First-principles data

formula & space group & theory & energy of formation [eV/atom] & experiment \\
\hline
PdPtAgS$_3$ (palladium platinum silver sulfide) & C2/m, monoclinic & r2SCAN+SOC & -0.4 & - \\
sodium peroxide & P6$_3$/mmc, hexagonal & DFT-r2SCAN & -1.2 & Na2O2 (P-62m): formation enthalpy = -510.9 kJ/mol, or -1.324 eV/atom (298 K) \\